First-principles data

La0.5Y0.5Al0.75Sc0.25O3/Na0.5Ag0.5TaO3 on Na0.5Ag0.5TaO3(001) by a dielectric-dependent hybrid + SOC (remark: this method failed a lab check: barrier for electrons) → E_c(Na0.5Ag0.5TaO3) - E_c(La0.5Y0.5Al0.75Sc0.25O3) -2.685 eV
interface of SrHfO3 with KSb0.5Nb0.5O3, strained to SrHfO3 (001) by a dielectric-dependent hybrid + SOC (remark: this method failed a lab check: barrier for electrons) → E_c(KSb0.5Nb0.5O3) - E_c(SrHfO3) -2.254 eV
interface of Ca0.5Sr0.5HfO3 with SrHfO3, strained to BaTiO3 (001) by a dielectric-dependent hybrid + SOC (remark: this method failed a lab check: barrier for electrons) → E_c(SrHfO3) - E_c(Ca0.5Sr0.5HfO3) -0.148 eV
interface of Al0.1875Ga0.8125As0.5625P0.4375 with Ga0.625Al0.375P, strained to AlAs0.1875P0.8125 (001) by HSE06 + SOC → E_c(Ga0.625Al0.375P) - E_c(Al0.1875Ga0.8125As0.5625P0.4375) -0.243 eV, E_v(Al0.1875Ga0.8125As0.5625P0.4375) - E_v(Ga0.625Al0.375P) 0.443 eV, calculated band gap E_g of Al0.1875Ga0.8125As0.5625P0.4375 1.923 eV, calculated band gap E_g of Ga0.625Al0.375P 2.123 eV
interface of Ga0.6875Al0.3125Sb with AlSb, strained to GaSb (110) by HSE06 + SOC → E_c(AlSb) - E_c(Ga0.6875Al0.3125Sb) 0.158 eV, E_v(Ga0.6875Al0.3125Sb) - E_v(AlSb) 0.292 eV, calculated band gap E_g of Ga0.6875Al0.3125Sb 0.983 eV, calculated band gap E_g of AlSb 1.433 eV
interface of InP0.375As0.625 with Al0.625Ga0.375P0.25Sb0.75, strained to InP0.375As0.625 (110) by HSE06 + SOC → E_c(Al0.625Ga0.375P0.25Sb0.75) - E_c(InP0.375As0.625) 1.058 eV, E_v(InP0.375As0.625) - E_v(Al0.625Ga0.375P0.25Sb0.75) -0.390 eV, calculated band gap E_g of InP0.375As0.625 0.673 eV, calculated band gap E_g of Al0.625Ga0.375P0.25Sb0.75 1.341 eV
interface of β-Ga0.5Al1.5O3 with β-Ga1.5Al0.5O3, strained to β-Ga1.5Al0.5O3 (−201) by a dielectric-dependent hybrid + SOC → E_c(β-Ga1.5Al0.5O3) - E_c(β-Ga0.5Al1.5O3) -0.887 eV, calculated band gap E_g of β-Ga0.5Al1.5O3 6.791 eV, calculated band gap E_g of β-Ga1.5Al0.5O3 5.554 eV
interface of InAs with GaSb0.9375As0.0625, strained to InP (001) by HSE06 + SOC → E_c(GaSb0.9375As0.0625) - E_c(InAs) 1.011 eV, E_v(InAs) - E_v(GaSb0.9375As0.0625) -0.642 eV, calculated band gap E_g of InAs 0.319 eV, calculated band gap E_g of GaSb0.9375As0.0625 0.688 eV